First-principles data

r²SCAN+rVV10 run on Ge(100)-(2×1):H with one H per dimer atom, etch step (*Ge)GeBr3 → *GeBr + GeBr2(g) (GeBr2 leaving; once the site has reacted with 2 HBr), simulation box with 1.28 nm² in-plane area (remark: may include the relief of strain in an etched pit) finished: length of the newly formed Ge–Br bond in the product = 2.40 angstrom